According to r2SCAN meta-GGA, Al2Rh4MnCr [P4/mmm, tetragonal] has a bulk modulus of 204 GPa.
According to PET-OMat-S (machine-learned potential), MgMnNb6 [Pm-3, cubic] (lattice fixed to that of Nb6MnAl) has a bulk modulus of 169 GPa.
At the SevenNet-l3i5 (machine-learned potential) level, ScBa2N4 [I4/mmm, tetragonal] shows a bulk modulus of 61 GPa.
According to EAM (force field), Fe7Ti2 [Fmmm, orthorhombic] has a bulk modulus of 167 GPa.